Computed values

Crystal	Case	Theory	Remark	C_Q (e²qQ/h) of ¹⁷O [MHz]
amorphous InGaZnO4 of low density (5.24 g/cm³)	O atom (bonded to 1 In, 1 Ga and 1 Zn; 3.03 Å from the defect) at an O vacancy (charge 0; the missing O was bonded to 1 Ga and 2 Zn; nearest metals Zn at 1.4 Å, Zn at 1.6 Å, Ga at 1.6 Å, Zn at 3.5 Å and Ga at 3.6 Å)	HSE06 on r2SCAN geometries	such values missed their lab check; a learned potential made the glass	5.33